Computed values

Within transition-state theory on optB88-vdW//r2SCAN+rVV10, (benzene)(1,3-cyclohexadiene)ruthenium adsorbed on a full inhibitor layer of aniline (bound by aniline → C6H6N* + ½ H2; 1.9 per nm²), less one molecule per cell, on clean (0001) facet of Ru (1.57 nm² supercell, gas pressure 10 Pa) (remark: not checked against measurements; with estimated vibrations) is found to have a log10 of the equilibrium fractional coverage by the intact molecule, ignoring reactions (250 °C) of 0.0.
Within HSE06 on r2SCAN geometries, an O atom (bonded to 1 Ga and 3 Zn; 2.69 Å from the defect) at interstitial H (charge +1; as a hydroxyl; nearest metals Ga at 2.3 Å, Zn at 2.5 Å, Zn at 2.7 Å, In at 2.8 Å and In at 3.5 Å) in amorphous InGaZnO4 generated with a cooling rate of 270 K/ps (remark: such values missed their lab check; a learned potential made the glass; includes a lasting rearrangement of the glass) is found to have a quadrupole coupling C_Q of ¹⁷O of -2.44 MHz.
Within DFT-HSE06, Al on Si's site next to F on O's site in α-quartz SiO2 [P3221] (charge -1, spin 1/2, about C1 symmetry, nucleus: O with 2 Si at 1.60 to 1.65 Å, 1.65 Å from the atom with the most spin) (remark: this charge is never the stable one) is found to have a principal ¹⁷O hyperfine value (smallest in size) of -56.0 MHz, a principal ¹⁷O hyperfine value (middle in size) of -56.4 MHz, a principal ¹⁷O hyperfine value (largest in size) of -66.6 MHz and a core-polarization part of the isotropic ¹⁷O hyperfine coupling of 1.25 MHz.
As on Si's site next to interstitial C in diamond cubic Si [Fd-3m] (charge 0, spin 1/2, about Cs symmetry, nucleus: As with 1 C at 1.90 Å and 2 Si at 2.34 Å, part of the defect, 1.9 Å from the atom with the most spin) was studied in r2SCAN on HSE06 geometries (remark: sensitive to the k-mesh), where its quadrupole coupling eQVzz/h of ⁷⁵As equals -98.2 MHz and its net spin on the atom (in its Voronoi cell) equals -0.009 electrons.